Computed values

1. OH-terminated m-ZrO2(-111) (4.5 bridging OH nm⁻²), surface Zr atom (bonded to 6 O, and to N of the adsorbate; 1.2 Å below the adsorbate-free surface's top heavy atom) beside the adsorbed product of the step O-Zr(NEtMe)3* + H2O → O-Zr(NEtMe)2(OH)* + HNEtMe (earlier: Zr(NEtMe)4 binds at O-H and loses NEtMe as HNEtMe), coverage 0.75 per nm²: r2SCAN+rVV10 (remark: the product may have lower forms) min. Zr-O bond distance 2.08 Å, d_max(Zr–O) 2.24 Å, distance from surface Zr to the bonded N atom of the adsorbate 2.45 Å